DFT results

* Ge at the coincidence interface of Rh(111) with β-Si3N4(0001), one solute atom per 1.56 nm², matched at 25:3 surface cells, rotated by 30°, Si3N4 strained by 2% and 2%: r²SCAN (remark: not checked against measurements; an idealized interface, with no sites tried inside the Si3N4; the host has moments that may be an artifact; the fracture surfaces are metastable) ΔE_seg (free surface) for a solute moving from a bulk Rh substitutional site onto the Rh fracture surface, negative if bound -0.97 eV